Computed values

At the HSE level, interstitial K near the interface of Si4O5N2 on Si(001) (0.3 Å into the Si from interface 2, bonded to 1 H + 2 N + 6 O at charge +1, bonded to 1 H + 2 N + 2 O + 2 Si at charge -1) (remark: one site in one model; one charge is only metastable; includes a wider rearrangement of the stack; its depth differs with its charge; this method missed its lab check) shows a (+1/0) charge transition level above the Si VBM of 3.19 eV, a trap level depth E<sub>c</sub> − E<sub>t</sub> for the +1/0 transition, relative to E<sub>c</sub> of silicon of -2.07 eV, a Fermi level above the amorphous Si<sub>4</sub>O<sub>5</sub>N<sub>2</sub> VBM at which charge states +1 and 0 have equal formation energy of 5.41 eV, an E<sub>CBM</sub>(a-Si<sub>4</sub>O<sub>5</sub>N<sub>2</sub>) − ε(+1/0) of 0.60 eV, a (+1/-1) charge transition level above the Si VBM of 2.14 eV and a trap level depth E<sub>c</sub> − E<sub>t</sub> for the +1/-1 transition, relative to E<sub>c</sub> of silicon of -1.02 eV.

According to TASK, a Si vacancy near the interface of nitrided SiO2 on Si(110) (2.7 Å deep on the Si side of interface 1, 4 Si bonds at the site) (remark: one site in one model; a nearby site is lower; a lower state of another sort isn't counted; the defect moves or rebonds away from this site; includes a wider rearrangement of the stack; its rebonding leaves an atom further out short of a bond; not converged with the cell's size; the same calculation in HSE06 missed its lab check) has a (+1/0) charge transition level above the Si VBM of 0.07 eV.

According to HSE, an O-vacancy center plus extra H in the near-interface region of the HfO<sub>2</sub>/Si(001) structure (2.7 Å into amorphous HfO<sub>2</sub> from interface 1, the upper Si(001) face against HfO<sub>2</sub>) (remark: one site in one model; the passivant doesn't stay bonded at the defect; a nearby site is lower; a lower state of another sort isn't counted; includes a wider rearrangement of the stack; its depth differs with its charge; this method missed its lab check) has a (+3/+1) charge transition level above the Si VBM of 0.45 eV.